First-principles data

A recoiling Ge atom in Ge1 Si1 (space group F-43m, #216) (17.2 eV PKA bonded to 4 Si, 144-atom supercell, 0 K, recoil along [-0.08 -1 -0.75], 33° from the direction to a bonded neighbor, impact parameter 0.6 Å relative to the Ge atom 3.9 Å ahead, single trajectory) was studied in r2SCAN molecular dynamics, where its instantaneous KE of the primary recoil (t = 663.88 fs) equals 0.25 eV. A recoiling Si atom in Si3N4 (β-Si3N4 structure, bonded to 4 N, 182-atom cell at 0 K, kicked about 3° off the line of one of its bonds, away from that neighbour, 68° from pointing at a bonded neighbour, 87° from the c axis, on a line that passes 1.4 Å from the N atom 4.8 Å ahead, one trajectory after a recoil of 39.1 eV) was studied in r2SCAN molecular dynamics, where its instantaneous KE of the primary recoil (t = 3.43 fs) equals 36.43 eV, its instantaneous KE of the primary recoil (t = 4.82 fs) equals 35.11 eV, its instantaneous KE of the primary recoil (t = 7.68 fs) equals 32.88 eV, its instantaneous KE of the primary recoil (t = 11.39 fs) equals 29.64 eV, its instantaneous KE of the primary recoil (t = 16.1 fs) equals 25.04 eV and its instantaneous KE of the primary recoil (t = 24.9 fs) equals 17.08 eV.